{"formula": "Ru(0001) with no preadsorbed species", "case": "band of the symmetric C-H stretch of CH3 bonded to Pt (3 modes per cell) at the reacting site after the step Pt(MeCp)Me3 → C9H15Pt* + H* (Pt(MeCp)Me3 dissociates at a C-H bond of the ring's methyl), 1.0 nm² cell", "xc": "PBEsol", "remark": "such values missed their lab check in r2SCAN+rVV10; the product may have lower forms", "intensity-weighted mean harmonic frequency [cm⁻¹]": 2942}
{"formula": "short-circuited Mo(110)/wurtzite Al0.67Sc0.33N(0001)/Mo(110) capacitor", "case": "8 cation planes thick, ordered alloy with zigzag chains of the rarer cation, bcc Mo strained to fit the film, abrupt single-domain model, with 1/3 N added for each outermost cation at its top interface, polarized away from the top interface, planes counted from the interface that the polarization points away from", "xc": "r²SCAN+rVV10", "remark": "not checked against measurements; an electrode reconstructed", "layer-resolved density of states at E_F for cation layer 1 [per eV per cation]": 0.036, "layer-resolved density of states at E_F for cation layer 2 [per eV per cation]": 0.0040, "layer-resolved density of states at E_F for cation layer 3 [per eV per cation]": 0.00045, "layer-resolved density of states at E_F for cation layer 4 [per eV per cation]": 8.6e-05, "layer-resolved density of states at E_F for cation layer 5 [per eV per cation]": 0.00024, "layer-resolved density of states at E_F for cation layer 6 [per eV per cation]": 0.0012}
{"formula": "clean (0001) facet of α-Al2O3", "case": "ligand transfer O* + TiF4 → O-TiF3* + F*, which hands F to a top Al atom (originally bonded to 3 O), 1.37 nm² cell", "xc": "ωB97M-V//r²SCAN+rVV10", "remark": "not checked against measurements; a higher saddle may lie on the way", "energy barrier from the adsorbed state [eV]": 0.12, "apparent activation barrier relative to the separated reactants [eV]": -4.21, "E_b,rev [eV]": 0.16}
{"formula": "InGaZnO4", "sg": "P2/m", "case": "Li on Zn's site next to Sn on Ga's site, Ga and Zn ordered in rows, charge +1, spin 1/2, about C1 symmetry, nucleus: Ga with 5 O at 1.86 to 2.10 Å, 1.98 Å from the atom with the most spin", "xc": "DD-PBE0 on HSE06 geometries", "e²qQ/h for ⁶⁹Ga [MHz]": 24.2, "∫(ρ↑ − ρ↓) dV over the atom's Voronoi cell [electrons]": -0.010}
{"formula": "PtCl2(CO)2 + PH3 → PtH(PH2)Cl2(CO)2 (gas phase, oxidative addition)", "xc": "transition-state theory with Eckart tunneling on ωB97M-V//ωB97X-D3(BJ)", "remark": "this method missed its lab check on rates; may be far slower at low pressure", "log10 of the bimolecular rate constant in cm³/(molecule·s) at 100 °C (high-pressure limit)": -32.7, "log10 of the bimolecular rate constant in cm³/(molecule·s) at 200 °C (high-pressure limit)": -28.6, "log10 of the bimolecular rate constant in cm³/(molecule·s) at 300 °C (high-pressure limit)": -25.9, "log10 of the bimolecular rate constant in cm³/(molecule·s) at 400 °C (high-pressure limit)": -24.0}
{"formula": "Al(CH3)* → Al* + CH3* (Ni2Al3(10-11), Al-terminated)", "xc": "harmonic transition-state theory on optB88-vdW//rev-vdW-DF2", "remark": "the same calculation in rev-vdW-DF2 missed its lab check on barriers; the barrier may be too low, as DFT didn't follow the whole path", "log10(k_1/s⁻¹), forward step, T = 200 °C": 4.2, "log10(k_1/s⁻¹), forward step, T = 300 °C": 5.5, "log10(k_1/s⁻¹), forward step, T = 400 °C": 6.5, "log10 of the reverse rate coefficient in s⁻¹ per surface site at 300 °C, for unit coverages of the reacting species": 4.0}
{"formula": "a-GaZnO (Ga:Zn = 5:1)", "case": "Ga atom (with a share of the trapped electrons; neighbours O at 1.95, 1.96, 2.00 and 2.05 Å; nearest metal Ga at 2.46 Å; 1.81 Å from the defect) at an O vacancy (charge 0; the missing O was bonded to 3 Ga and 1 Zn; nearest metals Ga at 1.6 Å, Ga at 1.8 Å, Ga at 2.1 Å, Zn at 2.7 Å and Ga at 3.5 Å)", "xc": "r2SCAN", "remark": "not checked against measurements; a learned potential made the glass; with the core hole its sign may differ", "initial-state Ga 1s core-level shift (CLS) from the mean Ga binding energy in the defect-free film [eV]": 0.04, "initial-state Ga 1s core-level shift (CLS) from the same atom's binding energy in the pristine structure [eV]": 0.03}
{"formula": "cod adsorbed on Al/Cu-terminated θ-CuAl2(101)", "case": "cod: 1,5-cyclooctadiene", "xc": "rev-vdW-DF2", "remark": "this method missed its lab check on binding energies", "harmonic ΔG_ads at 200 °C, 10 Pa [eV]": 0.56, "harmonic ΔG_ads at 300 °C, 10 Pa [eV]": 0.81, "harmonic ΔG_ads at 400 °C, 10 Pa [eV]": 1.05}